First-principles data

compound & space group & theory & formation enthalpy [eV/atom] \\
\hline
AgPdGaO4 & Imma & r2SCAN meta-GGA & -0.98 \\
Ba3In4Sn4 & Immm, No. 71 & r2SCAN meta-GGA & -0.54 \\
Nb6RhZn & I4/mmm, No. 139 & r2SCAN meta-GGA & -0.12 \\
MgPt2Zn5 & Immm & r2SCAN meta-GGA & -0.40 \\